First-principles data

monoclinic ordered Cs$_{1.5}$Rb$_{0.5}$AuP in Pm was studied in r2SCAN+rVV10 shifted to the HSE06 gap, where its long-wavelength limit of the optical refractive index n$_{∞}$ equals 2.60, its ε$_{inf}$ equals 6.78, its 589 nm refractive index equals 3.22, its birefringence Δn at long wavelengths equals 0.467, its birefringence value (Δn) at λ = 589 nm equals 1.242 and its direct optical absorption onset E$_{onset}$ at 1 μm⁻¹ equals 1.53 eV.